Computed values

Task: estimate the r²SCAN with spin–orbit coupling result for holes in RbVO3 [Pbcm] (remark: The holes are so heavy that they may hop rather than move in bands, which the calculation assumes).
Answer: maximum S²σ/τ at 300 K 18 ×10¹⁰ W/(m K² s), maximum S²σ/τ at 600 K 24 ×10¹⁰ W/(m K² s) and maximum S²σ/τ at 900 K 24 ×10¹⁰ W/(m K² s)

Task: estimate the r²SCAN result for AlNbO$_{4}$ [P2/c] (temperature: 300 K).
Answer: frequency at 50% cumulative lattice thermal conductivity for 100 nm grains 137 1/cm and frequency at 90% cumulative lattice thermal conductivity for 100 nm grains 381 1/cm

Q: What does r²SCAN+rVV10 give for rhombohedral RbLaS₂ [No. 166]?
A: The average self-force constant of Rb is 35 N/m, the average self-force constant of La is 126 N/m and the average self-force constant of S is 77 N/m.

Task: estimate the r²SCAN result for LiHo$_{3}$Ge$_{2}$O$_{8}$F$_{2}$ [C2/c].
Answer: Ge a-axis RMS displacement at 298 K 0.068 Å, rms displacement of Ge along the b axis at 298 K 0.059 Å, √⟨u_c²⟩ of Ge at 298 K 0.064 Å, O a-axis RMS displacement at 298 K 0.086 Å, rms displacement of O along the b axis at 298 K 0.080 Å and √⟨u_c²⟩ of O at 298 K 0.084 Å

Q: What does r²SCAN give for B2 YIn [Pm$\bar{3}$m]?
A: The ħΩ_p is 3.7 eV, the root mean square electron velocity on the Fermi surface is 0.56 ×10⁶ m/s, the ħω_ln is 9.5 meV, the λ-weighted rms phonon frequency √⟨ω²⟩ is 12 meV, the λ⟨(ħω)²⟩ is 39 meV² and the λ-weighted median phonon energy is 9.8 meV.

Task: estimate the r²SCAN result for low-temperature Ag$_{7}$PS$_{6}$ argyrodite.
Answer: stiffness matrix element C$_{11}$ 65.1 GPa, stiffness matrix element C$_{12}$ 41.2 GPa and stiffness matrix element C$_{44}$ 15.4 GPa

Task: estimate the r²SCAN result for Ag$_{3}$PO$_{4}$ [I$\bar{4}$2m] (remark: has imaginary modes).
Answer: optical dielectric constant 3.99, optical refractive index 2.00, Δn 0.006, sub-bandgap reflectance 0.111, electronic polarizability volume 13.6 Å³ per formula unit and highest LO frequency of the IR-active modes 1031 1/cm
Experimentally, Ag3PO4 (cubic, H2_1 type) has a refractive index of 1.975 (at 589 nm).

Q: What does HSE give for α-KB$_{3}$H$_{8}$?
A: The optical dielectric constant is 2.47, the optical refractive index is 1.57, the Δn is 0.076, the sub-bandgap reflectance is 0.049 and the electronic polarizability volume is 9.24 Å³ per formula unit.

Q: What does HSE06 with spin–orbit coupling give for conduction-band electrons in SrAl$_{2}$(PO$_{4}$)$_{2}$F$_{2}$ [P2$_{1}$2$_{1}$2$_{1}$]?
A: The S (600 K, doping 1e+18 cm⁻³) is -528 μV/K, the S (600 K, doping 1e+19 cm⁻³) is -332 μV/K, the S (600 K, doping 1e+20 cm⁻³) is -150 μV/K and the S (600 K, doping 1e+21 cm⁻³) is -37 μV/K.

Task: estimate the r²SCAN with spin–orbit coupling result for mobile holes (h⁺) in In$_{4}$AsP$_{3}$ [P$\bar{4}$3m] (remark: The undoped crystal's own electrons and holes change the coefficient by 10 μV/K or more up to 10¹⁸ per cm³ at 900 K, and the second set's often at heavier doping and lower temperature too. Those values hang on the gap, and on giving electrons and holes the same relaxation time. r2SCAN usually makes a gap too narrow. HSE06 gives these bands a gap of 1.10 eV).
Answer: maximum S²σ/τ at 300 K 11 ×10¹⁰ W/(m K² s), maximum S²σ/τ at 600 K 37 ×10¹⁰ W/(m K² s) and maximum S²σ/τ at 900 K 71 ×10¹⁰ W/(m K² s)

Task: estimate the r²SCAN+U result for CaCoGe2O6 [C2/c] (at 300 K).
Answer: a-axis lattice thermal conductivity 5.1 W/(m·K), lattice thermal conductivity along the b axis 4.0 W/(m·K) and lattice part of the thermal conductivity along c 6.5 W/(m·K)

Task: estimate the r²SCAN result for Zn$_{2}$OSe [I$\bar{4}$2d].
Answer: Fröhlich α (electrons) 0.474, conduction-band polaron binding energy 23 meV, polaron effective mass m*$_{p}$ (electron) 0.15 m_e and mean longitudinal optical phonon energy 47 meV